Calculated properties

[r²SCAN+rVV10] SiO2(101) (α-cristobalite, 4.9 single silanols/nm²), band of the antisymmetric Si-O stretch of O bonded to two Si (one mode per cell) at the reacting site before the step O-SiMe3* + AlCl3 → O-AlCl2* + SiMe3Cl (earlier: SiMe3(NMe2) binds at O-H and loses NMe2 as HNMe2), 1.6 nm² surface cell (remark: not checked against measurements): IR intensity per cell from the dynamic dipole normal to the surface = 410 km/mol
[PBEsol on r²SCAN+rVV10 geometries] ferroelectric Pca2_1 HfO2(001) film sandwiched between Ti-terminated TiN(111) electrodes under short-circuit conditions, 8 cation planes thick, rock-salt TiN strained to fit the film, abrupt single-domain model, polarization counted from cubic fluorite, with 1/2 O added for each outermost cation at its top interface, polarized away from the top interface (remark: not checked against measurements): E_⊥ in the film (normal to the film plane, negative if opposing P) = 1.8 MV/cm
[RPBE at r²SCAN's lattice] diamond (C), B_C-Al_C associate, charge -1, C3v symmetry, atom: the defect's B, with 3 C and 1 Al as neighbours: highest single-atom vibrational wavenumber with all other atoms frozen = 1035 cm-1
[HISS] monoclinic HfO2 (P2_1/c), Va_O-N_O associate, at O sites with 4 Hf neighbors (average 2.20 Å) and 3 Hf neighbors (average 2.08 Å), spin moment 0 μB in the +1 charge state and 1 μB in the 0 charge state (remark: such barriers missed their lab check, and real ones can be far lower): classical electron trapping barrier from configuration-coordinate potential energy curves, defect charge +1 before capture = 0.10 eV, nonradiative electron capture barrier in the Marcus approximation, charge state +1 before capture = 0.08 eV